DFT results

When TaAu5 (No. 12) (+3% (001) biaxial strain, out-of-plane dimension fixed) is calculated with CHGNet 0.3.0 (machine-learned potential) (remark: doubtful: it relaxed to a cell whose proportions differ from the given one's by over 8%; without LO-TO splitting), the top optical phonon is 130 cm-1.